Simulation summary

compound, space group, system, method, longest distance from Ag to its first shell of neighbours [Å], change in volume [%]
AgSr2, "Pnnm, no. 58", external pressure of 1 GPa, r2SCAN meta-GGA, 3.158, -4.841